DFT results

When Ga on P's site in zinc-blende InP [F-43m] (charge +3, spin 1/2, about Cs symmetry, nucleus: In with 4 P at 2.54 to 2.58 Å, 6.51 Å from the atom with the most spin, mean of 2 alike) is calculated with HSE06 (remark: this charge is never the stable one; the isotropic part lacks core polarization), the A(¹¹⁵In) principal value (smallest in magnitude) is 9.43 MHz, the principal ¹¹⁵In hyperfine coupling constant of intermediate magnitude is 10.0 MHz and the A(¹¹⁵In) principal value (largest in magnitude) is 22.6 MHz.